Relaxed structures from a DFT study of interstitial Na at the Lomer edge dislocation in Si (Fd-3m)

They can include metastable forms and reference structures, such as a clean host or a free molecule. Learned potentials proposed many of the starting structures, and made any amorphous part.

The defect in the dipole's cell (NaSi560, charge +1), relaxed in r2SCAN:
561
Lattice="19.118 -19.3038 -1.9265 19.1181 19.3038 1.9234 0 0 15.3992" pbc="T T T"
Si 19.204 -17.248 0
Si 21.22 -15.866 -0.002
Si 17.401 -15.833 0
Si 15.894 -11.676 0
Si 19.628 -11.739 -0.002
Si 23.467 -11.735 -0.002
Si 12.126 -11.551 0
Si 25.448 -10.374 -0.002
Si 10.194 -10.288 -0.001
Si 14.051 -10.29 -0.001
Si 17.784 -10.317 -0.002
Si 21.551 -10.346 -0.002
Si 8.273 -6.472 -0.001
Si 12.114 -6.471 -0.001
Si 15.823 -6.31 -0.001
Si 19.525 -6.196 -0.002
Si 23.387 -6.173 -0.002
Si 27.338 -6.051 -0.003
Si 31.287 -6.051 -0.002
Si 10.193 -5.237 -0.001
Si 6.491 -5.022 -0.001
Si 13.896 -5.022 -0.001
Si 17.574 -4.815 -0.002
Si 21.388 -4.807 -0.002
Si 25.279 -4.748 -0.003
Si 33.346 -4.749 -0.002
Si 29.313 -4.608 -0.003
Na 29.312 -1.26 -0.001
Si 9.003 -1.245 -0.001
Si 11.384 -1.246 -0.001
Si 5.414 -0.766 0
Si 14.972 -0.765 -0.002
Si 1.548 -0.71 0
Si 18.839 -0.71 -0.002
Si 22.701 -0.67 -0.002
Si 35.923 -0.67 -0.003
Si 26.595 -0.503 -0.002
Si 32.03 -0.503 -0.003
Si 18.856 -18.591 1.924
Si 17.583 -14.48 1.926
Si 21.396 -14.496 1.923
Si 19.535 -13.105 1.924
Si 23.397 -13.137 1.923
Si 15.831 -12.987 1.926
Si 10.194 -9.009 1.925
Si 14.049 -9.007 1.924
Si 17.781 -8.983 1.924
Si 21.548 -8.957 1.923
Si 25.444 -8.94 1.923
Si 29.312 -8.934 1.923
Si 8.262 -7.745 1.924
Si 12.125 -7.745 1.924
Si 15.893 -7.621 1.924
Si 19.625 -7.562 1.923
Si 23.466 -7.573 1.924
Si 27.373 -7.494 1.924
Si 10.193 -3.992 1.924
Si 6.584 -3.722 1.924
Si 13.803 -3.722 1.924
Si 17.383 -3.46 1.923
Si 21.203 -3.439 1.923
Si 25.133 -3.353 1.921
Si 33.491 -3.354 1.921
Si 8.505 -2.477 1.924
Si 11.882 -2.478 1.924
Si 4.989 -2.098 1.925
Si 15.397 -2.097 1.923
Si 19.19 -2.052 1.923
Si 23.039 -2.018 1.925
Si 35.585 -2.018 1.924
Si 27.007 -1.893 1.939
Si 31.617 -1.894 1.938
Si 7.94 1.894 1.924
Si 12.447 1.894 1.924
Si 3.941 2.021 1.925
Si 16.447 2.021 1.924
Si 20.302 2.056 1.925
Si 24.093 2.114 1.936
Si 34.531 2.115 1.934
Si 27.618 2.503 1.948
Si 10.193 3.109 1.924
Si 6.045 3.342 1.924
Si 14.341 3.341 1.924
Si 18.286 3.438 1.924
Si 22.105 3.47 1.926
Si 25.69 3.737 1.926
Si 32.934 3.738 1.926
Si 29.312 4.011 1.928
Si 8.256 7.479 1.924
Si 12.131 7.479 1.924
Si 16.038 7.567 1.924
Si 19.878 7.564 1.924
Si 23.611 7.627 1.924
Si 27.38 7.752 1.924
Si 10.194 8.921 1.924
Si 14.058 8.929 1.924
Si 17.954 8.956 1.924
Si 21.722 8.987 1.923
Si 25.455 9.013 1.923
Si 23.682 12.994 1.923
Si 16.12 13.129 1.924
Si 19.98 13.107 1.924
Si 18.117 14.496 1.924
Si 21.931 14.488 1.923
Si 29.313 -3.194 1.983
Si 31.007 2.504 1.95
Si 19.202 -17.248 3.849
Si 21.218 -15.867 3.848
Si 17.395 -15.839 3.849
Si 19.628 -11.739 3.849
Si 23.467 -11.736 3.848
Si 25.447 -10.374 3.848
Si 10.194 -10.288 3.85
Si 14.051 -10.289 3.849
Si 17.784 -10.317 3.849
Si 21.551 -10.347 3.848
Si 8.273 -6.471 3.849
Si 12.114 -6.471 3.849
Si 15.824 -6.309 3.848
Si 19.526 -6.195 3.848
Si 23.39 -6.17 3.848
Si 10.193 -5.237 3.849
Si 6.491 -5.022 3.849
Si 13.897 -5.022 3.849
Si 17.575 -4.815 3.848
Si 21.39 -4.807 3.849
Si 9.003 -1.245 3.849
Si 11.384 -1.245 3.849
Si 5.413 -0.766 3.85
Si 14.973 -0.765 3.848
Si 18.843 -0.71 3.849
Si 35.912 -0.666 3.85
Si 7.546 0.544 3.849
Si 12.839 0.544 3.849
Si 3.607 0.668 3.85
Si 16.78 0.668 3.848
Si 20.65 0.713 3.849
Si 10.193 4.569 3.849
Si 6.17 4.739 3.849
Si 14.217 4.738 3.849
Si 18.11 4.808 3.849
Si 8.232 6.032 3.849
Si 12.155 6.032 3.849
Si 16.108 6.166 3.849
Si 19.971 6.198 3.849
Si 23.675 6.316 3.85
Si 27.389 6.479 3.85
Si 31.236 6.48 3.849
Si 17.958 10.345 3.85
Si 21.724 10.321 3.848
Si 25.457 10.296 3.848
Si 14.062 10.363 3.85
Si 19.88 11.741 3.849
Si 23.613 11.682 3.848
Si 22.122 15.843 3.848
Si 18.302 15.865 3.849
Si 20.316 17.251 3.848
Si 15.894 -11.676 3.85
Si 12.127 -11.551 3.851
Si 27.335 -6.053 3.853
Si 31.289 -6.053 3.853
Si 25.281 -4.743 3.852
Si 33.343 -4.744 3.852
Si 29.312 -4.619 3.9
Si 1.545 -0.71 3.85
Si 22.713 -0.666 3.851
Si 26.651 -0.535 3.86
Si 31.974 -0.535 3.859
Si 24.516 0.771 3.853
Si 34.108 0.772 3.852
Si 28.121 1.244 3.853
Si 30.504 1.244 3.854
Si 21.923 4.823 3.852
Si 25.604 5.033 3.853
Si 33.02 5.033 3.853
Si 29.313 5.251 3.855
Si 16.04 11.73 3.85
Si 12.133 11.809 3.851
Si 18.853 -18.593 5.773
Si 17.581 -14.483 5.773
Si 21.395 -14.497 5.772
Si 19.533 -13.106 5.773
Si 23.396 -13.138 5.772
Si 15.828 -12.99 5.773
Si 10.194 -9.008 5.774
Si 14.05 -9.005 5.773
Si 17.782 -8.981 5.773
Si 21.548 -8.956 5.772
Si 25.444 -8.941 5.774
Si 29.312 -8.933 5.773
Si 8.262 -7.745 5.774
Si 12.125 -7.744 5.774
Si 15.893 -7.62 5.773
Si 19.626 -7.561 5.773
Si 23.467 -7.572 5.773
Si 27.371 -7.495 5.778
Si 10.193 -3.992 5.774
Si 6.584 -3.722 5.774
Si 13.804 -3.722 5.773
Si 17.385 -3.46 5.773
Si 21.21 -3.437 5.773
Si 25.156 -3.342 5.774
Si 33.469 -3.343 5.775
Si 29.313 -3.106 5.782
Si 8.505 -2.477 5.774
Si 11.882 -2.478 5.774
Si 4.988 -2.098 5.774
Si 15.399 -2.097 5.773
Si 19.194 -2.053 5.773
Si 23.05 -2.021 5.774
Si 35.574 -2.021 5.773
Si 27.051 -1.896 5.776
Si 31.573 -1.897 5.775
Si 7.94 1.894 5.774
Si 12.447 1.893 5.774
Si 3.94 2.021 5.774
Si 16.448 2.021 5.774
Si 20.304 2.055 5.774
Si 24.099 2.104 5.777
Si 34.526 2.105 5.775
Si 27.622 2.483 5.775
Si 31.003 2.482 5.776
Si 10.193 3.108 5.774
Si 6.045 3.341 5.774
Si 14.341 3.341 5.774
Si 18.287 3.437 5.774
Si 22.111 3.464 5.774
Si 25.698 3.725 5.773
Si 32.926 3.725 5.773
Si 29.313 3.995 5.773
Si 8.256 7.479 5.774
Si 12.131 7.479 5.774
Si 16.038 7.567 5.774
Si 19.878 7.564 5.774
Si 23.611 7.627 5.774
Si 27.38 7.752 5.775
Si 10.194 8.92 5.775
Si 14.058 8.929 5.775
Si 17.954 8.955 5.774
Si 21.722 8.987 5.774
Si 25.455 9.013 5.774
Si 23.682 12.994 5.773
Si 16.117 13.132 5.775
Si 19.979 13.108 5.774
Si 18.116 14.497 5.775
Si 21.93 14.488 5.773
Si 19.202 -17.248 7.697
Si 21.218 -15.867 7.697
Si 17.395 -15.839 7.696
Si 15.894 -11.676 7.696
Si 19.628 -11.738 7.697
Si 23.466 -11.737 7.697
Si 12.127 -11.551 7.696
Si 25.446 -10.376 7.697
Si 10.194 -10.288 7.698
Si 14.051 -10.289 7.697
Si 17.784 -10.317 7.697
Si 21.551 -10.346 7.697
Si 8.273 -6.471 7.699
Si 12.114 -6.47 7.698
Si 15.824 -6.309 7.698
Si 19.527 -6.194 7.697
Si 23.392 -6.169 7.697
Si 27.346 -6.039 7.697
Si 31.278 -6.039 7.697
Si 10.193 -5.237 7.699
Si 6.49 -5.022 7.699
Si 13.897 -5.022 7.698
Si 17.576 -4.815 7.698
Si 21.391 -4.807 7.697
Si 25.284 -4.743 7.697
Si 33.34 -4.744 7.697
Si 29.312 -4.578 7.697
Si 9.003 -1.245 7.699
Si 11.384 -1.245 7.699
Si 5.412 -0.766 7.699
Si 14.974 -0.765 7.698
Si 1.543 -0.71 7.699
Si 18.844 -0.71 7.698
Si 22.716 -0.666 7.698
Si 35.908 -0.666 7.696
Si 26.66 -0.541 7.697
Si 31.965 -0.541 7.697
Si 7.546 0.544 7.699
Si 12.84 0.544 7.698
Si 3.606 0.667 7.699
Si 16.781 0.668 7.698
Si 20.652 0.711 7.698
Si 24.524 0.767 7.698
Si 34.101 0.768 7.696
Si 28.121 1.245 7.697
Si 30.503 1.245 7.698
Si 10.193 4.569 7.699
Si 6.17 4.739 7.699
Si 14.217 4.738 7.699
Si 18.11 4.807 7.698
Si 21.925 4.82 7.698
Si 25.607 5.027 7.697
Si 33.017 5.027 7.697
Si 29.313 5.241 7.697
Si 8.232 6.032 7.699
Si 12.155 6.031 7.699
Si 16.109 6.165 7.699
Si 19.973 6.197 7.698
Si 23.678 6.313 7.697
Si 27.391 6.475 7.697
Si 31.234 6.475 7.696
Si 17.958 10.346 7.699
Si 21.724 10.322 7.698
Si 25.456 10.297 7.698
Si 14.062 10.362 7.701
Si 16.039 11.731 7.7
Si 19.879 11.742 7.699
Si 23.613 11.683 7.698
Si 12.135 11.809 7.705
Si 22.12 15.843 7.698
Si 18.296 15.867 7.699
Si 20.312 17.251 7.698
Si 18.856 -18.591 9.622
Si 17.583 -14.48 9.619
Si 21.396 -14.497 9.622
Si 19.535 -13.104 9.621
Si 23.396 -13.138 9.622
Si 15.831 -12.987 9.621
Si 10.194 -9.009 9.623
Si 14.049 -9.007 9.623
Si 17.782 -8.982 9.622
Si 21.548 -8.956 9.622
Si 25.444 -8.941 9.62
Si 29.312 -8.933 9.621
Si 8.262 -7.745 9.624
Si 12.125 -7.745 9.623
Si 15.893 -7.621 9.623
Si 19.626 -7.561 9.622
Si 23.467 -7.572 9.621
Si 27.371 -7.495 9.616
Si 10.193 -3.992 9.624
Si 6.584 -3.722 9.624
Si 13.804 -3.722 9.623
Si 17.385 -3.459 9.622
Si 21.21 -3.437 9.622
Si 25.156 -3.342 9.619
Si 33.469 -3.343 9.62
Si 29.313 -3.107 9.612
Si 8.505 -2.477 9.623
Si 11.882 -2.478 9.624
Si 4.988 -2.098 9.624
Si 15.399 -2.097 9.623
Si 19.194 -2.053 9.623
Si 23.049 -2.021 9.621
Si 35.574 -2.02 9.62
Si 27.051 -1.897 9.618
Si 31.573 -1.897 9.618
Si 7.94 1.894 9.623
Si 12.447 1.893 9.623
Si 3.94 2.021 9.624
Si 16.448 2.021 9.623
Si 20.304 2.055 9.622
Si 24.099 2.104 9.619
Si 34.526 2.105 9.617
Si 27.622 2.483 9.618
Si 31.003 2.482 9.62
Si 10.193 3.108 9.623
Si 6.045 3.341 9.623
Si 14.341 3.341 9.623
Si 18.287 3.437 9.623
Si 22.111 3.464 9.622
Si 25.698 3.725 9.622
Si 32.926 3.725 9.621
Si 29.313 3.995 9.621
Si 8.256 7.479 9.623
Si 12.131 7.478 9.624
Si 16.039 7.566 9.624
Si 19.878 7.564 9.622
Si 23.611 7.627 9.621
Si 27.38 7.752 9.62
Si 10.194 8.92 9.624
Si 14.059 8.927 9.624
Si 17.954 8.956 9.623
Si 21.722 8.987 9.622
Si 25.455 9.013 9.622
Si 23.681 12.995 9.623
Si 16.114 13.134 9.624
Si 19.978 13.108 9.623
Si 18.114 14.496 9.623
Si 21.929 14.488 9.623
Si 19.204 -17.248 11.546
Si 21.22 -15.866 11.547
Si 17.401 -15.833 11.545
Si 15.894 -11.676 11.547
Si 19.628 -11.739 11.547
Si 23.467 -11.736 11.546
Si 12.127 -11.551 11.547
Si 25.447 -10.374 11.546
Si 10.194 -10.288 11.548
Si 14.051 -10.29 11.548
Si 17.784 -10.317 11.548
Si 21.551 -10.347 11.546
Si 8.273 -6.471 11.548
Si 12.114 -6.471 11.548
Si 15.824 -6.309 11.548
Si 19.526 -6.195 11.547
Si 23.39 -6.17 11.546
Si 27.336 -6.053 11.541
Si 31.289 -6.053 11.541
Si 10.193 -5.237 11.548
Si 6.491 -5.022 11.548
Si 13.897 -5.022 11.548
Si 17.575 -4.815 11.547
Si 21.39 -4.807 11.546
Si 25.281 -4.743 11.542
Si 33.343 -4.743 11.542
Si 29.312 -4.618 11.494
Si 9.003 -1.245 11.548
Si 11.384 -1.245 11.548
Si 5.413 -0.766 11.549
Si 14.973 -0.765 11.548
Si 1.545 -0.71 11.548
Si 18.843 -0.71 11.547
Si 22.713 -0.666 11.544
Si 35.912 -0.666 11.543
Si 26.651 -0.535 11.534
Si 31.974 -0.536 11.534
Si 7.546 0.544 11.549
Si 12.839 0.544 11.548
Si 3.607 0.668 11.549
Si 16.78 0.668 11.547
Si 20.65 0.713 11.546
Si 24.517 0.771 11.542
Si 34.109 0.772 11.541
Si 28.121 1.244 11.54
Si 30.504 1.243 11.542
Si 10.193 4.569 11.548
Si 6.17 4.739 11.548
Si 14.217 4.738 11.548
Si 18.11 4.807 11.547
Si 21.924 4.822 11.544
Si 25.604 5.033 11.542
Si 33.02 5.033 11.541
Si 29.313 5.251 11.539
Si 8.232 6.032 11.548
Si 12.155 6.031 11.548
Si 16.108 6.165 11.548
Si 19.971 6.198 11.547
Si 23.675 6.316 11.545
Si 27.389 6.479 11.545
Si 31.236 6.481 11.544
Si 17.958 10.346 11.548
Si 21.724 10.321 11.547
Si 25.456 10.296 11.547
Si 14.062 10.362 11.547
Si 16.039 11.731 11.548
Si 19.879 11.741 11.548
Si 23.613 11.682 11.547
Si 12.135 11.809 11.542
Si 22.12 15.843 11.548
Si 18.296 15.867 11.548
Si 20.312 17.251 11.547
Si 29.313 -3.193 13.412
Si 27.618 2.504 13.445
Si 31.007 2.504 13.446
Si 18.862 -18.589 13.473
Si 17.582 -14.48 13.472
Si 21.396 -14.496 13.472
Si 19.535 -13.105 13.472
Si 23.397 -13.137 13.472
Si 15.83 -12.987 13.473
Si 10.194 -9.009 13.473
Si 14.049 -9.007 13.473
Si 17.781 -8.983 13.473
Si 21.548 -8.957 13.471
Si 25.444 -8.94 13.471
Si 29.312 -8.935 13.471
Si 8.262 -7.745 13.473
Si 12.125 -7.745 13.473
Si 15.893 -7.621 13.473
Si 19.625 -7.562 13.472
Si 23.466 -7.572 13.471
Si 27.373 -7.494 13.47
Si 10.193 -3.992 13.473
Si 6.584 -3.723 13.473
Si 13.803 -3.722 13.473
Si 17.382 -3.46 13.472
Si 21.203 -3.439 13.472
Si 25.133 -3.353 13.473
Si 33.492 -3.354 13.474
Si 8.505 -2.478 13.473
Si 11.881 -2.478 13.473
Si 4.989 -2.098 13.474
Si 15.397 -2.097 13.472
Si 19.189 -2.052 13.472
Si 23.038 -2.018 13.47
Si 35.586 -2.018 13.469
Si 27.008 -1.893 13.456
Si 31.617 -1.894 13.455
Si 7.94 1.894 13.473
Si 12.447 1.894 13.473
Si 3.941 2.021 13.474
Si 16.447 2.021 13.473
Si 20.302 2.056 13.471
Si 24.093 2.114 13.46
Si 34.532 2.115 13.458
Si 10.193 3.108 13.473
Si 6.045 3.342 13.473
Si 14.341 3.341 13.473
Si 18.286 3.438 13.473
Si 22.105 3.47 13.471
Si 25.69 3.737 13.469
Si 32.934 3.737 13.468
Si 29.312 4.011 13.466
Si 8.256 7.479 13.473
Si 12.131 7.479 13.473
Si 16.038 7.567 13.473
Si 19.879 7.564 13.472
Si 23.611 7.627 13.471
Si 27.38 7.752 13.471
Si 10.194 8.921 13.472
Si 14.058 8.929 13.472
Si 17.955 8.955 13.473
Si 21.722 8.987 13.472
Si 25.455 9.013 13.472
Si 23.682 12.994 13.472
Si 16.117 13.133 13.473
Si 19.979 13.108 13.473
Si 18.116 14.496 13.472
Si 21.93 14.488 13.472
Si 7.547 0.544 15.398
Si 12.839 0.545 15.398
Si 3.609 0.668 15.399
Si 16.778 0.669 15.398
Si 20.644 0.715 15.397
Si 24.477 0.798 15.397
Si 34.147 0.799 15.396
Si 28.086 1.317 15.396
Si 30.54 1.317 15.398
Si 10.193 4.569 15.398
Si 6.17 4.739 15.398
Si 14.217 4.738 15.398
Si 18.11 4.808 15.398
Si 21.924 4.822 15.398
Si 25.606 5.033 15.397
Si 33.018 5.033 15.396
Si 29.312 5.248 15.397
Si 8.232 6.032 15.398
Si 12.155 6.032 15.398
Si 16.108 6.166 15.398
Si 19.972 6.199 15.398
Si 23.676 6.317 15.397
Si 27.39 6.48 15.397
Si 31.234 6.48 15.396
Si 17.958 10.345 15.398
Si 21.724 10.321 15.397
Si 25.456 10.296 15.397
Si 14.062 10.363 15.398
Si 16.04 11.73 15.397
Si 19.88 11.741 15.398
Si 23.613 11.682 15.397
Si 12.133 11.809 15.396
Si 22.122 15.843 15.398
Si 18.303 15.865 15.398
Si 20.316 17.251 15.397
